Simulation summary

At the QSGW with the vertex level, tetragonal CdCuAgSiTe4 [I-4] shows a lowest direct QP bandgap (QSGW incl. vertex correction) of 1.30 eV.
According to r²SCAN, monoclinic Ga2GeS4 [C2/m] has a V/N of 20 Å^3/atom.
At the PBEsol against the same structure relaxed again level, B2 ZnAu [Pm-3m] (compare: structure) shows a PBEsol total energy minus that of the lower structure in the attempt's report of 5 meV atom⁻¹.
At the r²SCAN level, orthorhombic Ti5Ge4 [Pnma] shows a density of 6.12 g/cm³, an energy above the lowest-energy combination of other phases of -22 meV atom⁻¹, a cohesive energy per atom of 5.06 eV atom⁻¹ and a N(E_F) of 0.52 per eV per atom.
In the lab, Sc2O3 (Ia-3) shows a band gap of 6.0 eV (approximate). According to HSE, rhombohedral Sc2O3 [R-3c] has a calculated bandgap energy of 6.0 eV.
At the r²SCAN level, AlErO3 perovskite (remark: 4f moments left out) shows a net magnetic moment μ of 0.0 Bohr magnetons per atom.
According to DD-RSH-CAM with spin-orbit coupling, orthorhombic ordered CdSe0.75S0.25 [Pmn2_1] has a calculated minimum direct energy gap less the fundamental gap with the dielectric-dependent range-separated hybrid DD-RSH-CAM of 0.00 eV.
At the r²SCAN level, tetragonal GaHo5S4 [I4/m] (remark: 4f moments left out) shows a net magnetic moment μ of 0.0 Bohr magnetons per atom.
At the r²SCAN level, the monoclinic Ga3NiZr3 (2 0 -1) surface [C2/m] (NSP calculation) shows a work function Φ of 3.5 eV.
At the GGA-PBEsol level, the (101) surface of ZrAl2Ge [I4/mmm] shows a work function Φ of 4.3 eV.
According to HSEsol, monoclinic AlIn8Sc7Se16 [C2/m] has a calculated bandgap energy of 0.2 eV.
According to HSE, tetragonal Zn3K4F10 [I4/mmm] has a calculated bandgap energy of 6.6 eV.